Calculated properties

Ba7PbSi4O16 in Pm, monoclinic
functional: r²SCAN
mean shortest distance from Ba to any other atom: 2.640 Å
mean shortest distance from Pb to any other atom: 2.480 Å